Calculated properties

the reaction N2H4* → NH2NH* + H* on Ru(10-15) precovered with 1.8 (EtCp) per nm², 1.69 nm² cell by harmonic transition-state theory on rev-vdW-DF2 (remark: this method missed its lab check on clean surfaces' barriers) → log10 of the forward rate constant in s⁻¹ at 200 °C 8.8, log10 of the forward rate constant in s⁻¹ at 300 °C 9.6, log10 of the forward rate constant in s⁻¹ at 400 °C 10.1, 300 °C reverse rate constant per site at unit coverages, log10(k/s⁻¹) 0.4
surface step CpIr(cod)* + O* → CpIr(cyclo[CCH2CH2CHCHCH2CH2CH])* + OH* on the Ir(100) surface, cod: 1,5-cyclooctadiene by harmonic transition-state theory on r²SCAN+rVV10//rev-vdW-DF2 (remark: the same calculation in rev-vdW-DF2 missed its lab check on barriers; a lower path, on which other bonds change too, may exist; a much lower path may exist) → log10 of the forward reaction rate per site in s⁻¹ at unit coverages and 200 °C -7.9, log10 of the forward reaction rate per site in s⁻¹ at unit coverages and 300 °C -4.3, log10 of the forward reaction rate per site in s⁻¹ at unit coverages and 400 °C -1.7
reaction Mo(PhEt)2* → Mo(PhEt)* + PhEt* on Mo(110) precovered with 9.1 NH per nm², 1.75 nm² cell, PhEt: ethylbenzene by harmonic transition-state theory on RPBE//rev-vdW-DF2 (remark: the program warned about an electronic state; the layer has a lower arrangement that the search missed; the path may rise further; only an estimate, as no saddle converged; may be too fast, as any rise to the separated fragments isn't counted; the reactant is unbound in this method, so this means little) → log10 of the forward rate constant in s⁻¹ at 200 °C -17.8, log10 of the forward rate constant in s⁻¹ at 300 °C -12.4, log10 of the forward rate constant in s⁻¹ at 400 °C -8.7
the reaction CO* → C* + O* on Si/Ti-terminated Ti5Si3(0001) by harmonic transition-state theory on r²SCAN+rVV10//rev-vdW-DF2 (remark: the same calculation in rev-vdW-DF2 missed its lab check on barriers; run without spin, with rev-vdW-DF2's change with spin added; the program warned about an electronic state) → log10 of the forward rate constant in s⁻¹ at 200 °C 3.2, log10 of the forward rate constant in s⁻¹ at 300 °C 5.0, log10 of the forward rate constant in s⁻¹ at 400 °C 6.2, base-10 logarithm of the reactive sticking coefficient at 300 °C 0.0
surface step Ni(CH2CHCH2)2(ads) → Ni(CH2CHCH2)(ads) + CH2CHCH2(ads) on Al/Ni-terminated NiAl(110) with a preadsorbed CH3CH(CH2)CH3 coverage of 2.1 nm⁻², in-plane cell area 0.94 nm² by harmonic transition-state theory on optB88-vdW//rev-vdW-DF2 (remark: the same calculation in rev-vdW-DF2 missed its lab check on clean surfaces' barriers; may be too fast, as any rise to the separated fragments isn't counted) → log10 of the forward rate constant in s⁻¹ at 200 °C 13.0, log10 of the forward rate constant in s⁻¹ at 300 °C 13.1, log10 of the forward rate constant in s⁻¹ at 400 °C 13.1, log₁₀ of the reaction probability per gas-surface collision at 300 °C, without blocking by the layer 0.0
the reaction Al(CH3)Cl2* → Al(CH3)Cl* + Cl* on Al-terminated Ni2Al3(10-11) by harmonic transition-state theory on RPBE//rev-vdW-DF2 → log10 of the forward rate constant in s⁻¹ at 200 °C 9.4, log10 of the forward rate constant in s⁻¹ at 300 °C 10.0, log10 of the forward rate constant in s⁻¹ at 400 °C 10.5, 300 °C reverse rate constant per site at unit coverages, log10(k/s⁻¹) 10.5, base-10 logarithm of the reactive sticking coefficient at 300 °C 0.0
*COOH → *CO2 + *H on the Al/Ru-terminated RuAl(110) facet by harmonic transition-state theory on r²SCAN+rVV10//rev-vdW-DF2 (remark: the same calculation in rev-vdW-DF2 missed its lab check on barriers; the slab's lower magnetic state isn't used) → log10 of the forward rate constant in s⁻¹ at 200 °C 4.3, log10 of the forward rate constant in s⁻¹ at 300 °C 5.9, log10 of the forward rate constant in s⁻¹ at 400 °C 7.0, 300 °C reverse rate constant per site at unit coverages, log10(k/s⁻¹) 1.2
reaction Rh(acac)(CO)2* → Rh(CH3C(O)CHC(CH2)O)(CO)2* + H* on Rh(211) precovered with 7.9 NH per nm², 1.78 nm² cell, acac: acetylacetonate by harmonic transition-state theory on RPBE//rev-vdW-DF2 (remark: may be too fast, as any rise to the separated fragments isn't counted) → log10 of the forward rate constant in s⁻¹ at 200 °C -8.6, log10 of the forward rate constant in s⁻¹ at 300 °C -5.0, log10 of the forward rate constant in s⁻¹ at 400 °C -2.5, log₁₀ of the reaction probability per gas-surface collision at 300 °C, without blocking by the layer -24.1
the reaction Al(C2H5)(Cp)* → Al(Cp)* + C2H5* on Al/Ir-terminated IrAl(110) by harmonic transition-state theory on optB88-vdW//rev-vdW-DF2 (remark: the same calculation in rev-vdW-DF2 missed its lab check on barriers; an adsorbate's ring lies on the surface, and has nearly left its metal; the barrier may be far too high, as the top wasn't joined to the reactant; no saddle, as the path falls straight to the products) → log10 of the forward rate constant in s⁻¹ at 200 °C 1.8, log10 of the forward rate constant in s⁻¹ at 300 °C 3.9, log10 of the forward rate constant in s⁻¹ at 400 °C 5.4
decomposition of surface-bound SiFI to surface-bound SiF and I on Si-terminated ZrSi2(021) (c < a < b) by harmonic transition-state theory on optB88-vdW//rev-vdW-DF2 (remark: the same calculation in rev-vdW-DF2 missed its lab check on barriers) → log10 of the forward rate constant in s⁻¹ at 200 °C 10.0, log10 of the forward rate constant in s⁻¹ at 300 °C 10.5, log10 of the forward rate constant in s⁻¹ at 400 °C 10.8, 300 °C reverse rate constant per site at unit coverages, log10(k/s⁻¹) 3.0
CHCNH* → CHCN* + H* step on a θ-CuAl2(101) slab with mixed Al/Cu termination by harmonic transition-state theory on r²SCAN+rVV10//rev-vdW-DF2 (remark: the same calculation in rev-vdW-DF2 missed its lab check on barriers) → log10 of the forward rate constant in s⁻¹ at 200 °C 2.2, log10 of the forward rate constant in s⁻¹ at 300 °C 4.3, log10 of the forward rate constant in s⁻¹ at 400 °C 5.8, 300 °C reverse rate constant per site at unit coverages, log10(k/s⁻¹) 0.4
SiHCl3* → SiCl3* + H* on I-precovered, Si-terminated Mo3Si(110) (5.9 I/nm²), in-plane cell area 1.35 nm² by harmonic transition-state theory on RPBE//rev-vdW-DF2 (remark: the barrier may be too high, as the path starts above the reactants' lowest state; the layer rearranges into a higher form than its reference, and a lower one may exist; may be too fast, as any rise to the separated fragments isn't counted; the reactant is unbound in this method, so this means little) → log10 of the forward rate constant in s⁻¹ at 200 °C -16.9, log10 of the forward rate constant in s⁻¹ at 300 °C -11.9, log10 of the forward rate constant in s⁻¹ at 400 °C -8.4